hydroxylated (001) face of monoclinic-phase HfO2 bearing 7.6 bridging OH groups per square nanometer, Mo atom (in MoO2; bonded to 2 O, and to 3 O of the surface) of the adsorbed product of the step O-H* + O-MoO2Cl* → (O)2MoO2* + HCl (earlier: MoO2Cl2 binds at O-H and loses Cl as HCl), areal coverage of 0.95 per square nanometer
functional: PBEsol ΔSCF on r2SCAN+rVV10 geometries
remark: not checked against measurements; the product may have lower forms; less sure, as electrons probably drifted into a level that the hole pulls down; less sure for a transition metal in a compound
Mo 3d5/2 XPS chemical shift vs. Mo bonded to 2 O and 2 Cl in MoO2Cl2 vapor: -2.20 eV